Ba₂Ga₃Te₆O₁₆F₅ (No. 127); HSE06; calculated E_g 4.76 eV